At the B2GP-PLYP-D3(BJ)//ωB97X-D3(BJ) level, the gas-phase dissociative electron attachment e⁻ + MoCpCl → MoCp + Cl⁻ (remark: not checked against measurements) shows a thermochemical threshold at 0 K of 1.98 eV.

According to PBE0-D3(BJ)//ωB97X-D3(BJ), the gas-phase dissociative electron attachment e⁻ + WCl5(NHMe2) → WCl4(NHMe2) + Cl⁻ (remark: not checked against measurements) has a thermochemical threshold at 0 K of -0.78 eV.